DFT results

Compound; Theory; ΔEf [eV atom⁻¹]
cubic zinc fluorozirconate; r2SCAN meta-GGA; -3.5